Formula, Symmetry, Case, Method, Remark, Result
TlLaP2S6, #14, -, "r2SCAN+U ΔSCF, scaled to measurement", -, energy of the first 4f→5d absorption band of Ce³⁺ 3.28 eV; Ce³⁺ 5d–4f emission energy 2.81 eV
TiRh2Cu, #123, -, "r2SCAN, from the Fermi surface", -, average plasma frequency 4.01 eV
Zr2O, #60, -, r2SCAN meta-GGA, -, total magnetic moment per atom 0.00 μB/atom
alpha-Mg2V2O7, #14, (010) facet, r2SCAN meta-GGA, -, "E_ads (H2O, metal/metalloid ion site) -1.10 eV; E_ads (NH3, metal/metalloid ion site) -1.18 eV; E_ads(H2O) − E_ads(NH3) on a metal or metalloid ion 0.08 eV"
SrPt5, #191, (11-20) facet, r2SCAN meta-GGA, -, work function Φ 4.44 eV
Ti3Mo3B4, #38, (113) facet, r2SCAN meta-GGA, -, surface energy σ 3.20 J/m²
zinc blende GaP, -, (110) facet, the study of adsorption in HSE06+D4 (starting from r2SCAN's structures), -, CO adsorption energy (HSE06+D4) -0.46 eV
Cu2InGaSe4, #82, (102) facet, r2SCAN meta-GGA, -, surface energy σ 0.47 J/m²
Pd4PbAs3, #44, (101) facet, the study of adsorption in HSE06 (starting from r2SCAN's structures), on one of two sides that nearly tie, H adsorption energy (HSE06) -0.128 eV; HSE06 adsorption energy of H relative to that of CO 0.43 eV
Zn4TeSe3, I-42m, -, HSE06 hybrid DFT, -, calculated bandgap energy 2.24 eV
K2Zn3S4, #72, -, r2SCAN+rVV10, -, atomic volume 22.2 Å³ per atom
Co4RuAl, #12, -, r2SCAN meta-GGA, -, atomic volume 11.4 Å³ per atom
NaSr2Si3O8(OH), #2, -, HSE06 hybrid DFT, -, HSE06 bulk modulus 78 GPa; shear modulus (HSE06) 40 GPa; Young's modulus E from the HSE06 hybrid functional 103 GPa
TiBi, #129, -, r2SCAN+rVV10, -, enthalpy of formation -0.23 eV/atom
Ca3In2Cl8, C2/m, -, r2SCAN+rVV10, -, total magnetic moment per atom 0.00 μB/atom
Ag2HgGeTe2Se2, C2, (100) surface, r2SCAN+rVV10, -, surface energy σ 0.33 J/m²
Fe2CoAl8, #12, (40-1) facet, "the study of a molecule's splitting in DFT (r2SCAN, on a path from the gas that only a learned potential relaxed)", on the first side of (40−1), r2SCAN activation energy for H2 dissociation from the gas phase 0 eV
Mg4Mn5Te3O18, #2, (010) facet, r2SCAN meta-GGA, -, surface energy σ 0.91 J/m²
LaFe2AsN, #63, -, r2SCAN meta-GGA, -, shear modulus G 68 GPa; modulus of elasticity 173 GPa
Bi4As2Se3, P-3m1, neutral Se vacancy, r2SCAN+rVV10, -, change in net magnetic moment per vacancy 0.00 μ_B
Ca2LaTaO6, Pc, -, r2SCAN meta-GGA, -, K0 140 GPa
Sc2N, #166, (0001) facet, DFT (PBEsol), -, surface energy σ 1.43 J/m²
1T-RhTe2, #164, -, r2SCAN+rVV10, -, sliding barrier ΔE_slide 14.04 meV Å⁻²; interlayer sliding barrier (at the harder gap if there are two) 14.04 meV Å⁻²
Te2O5, P21, -, QSGW, -, calculated bandgap energy 4.69 eV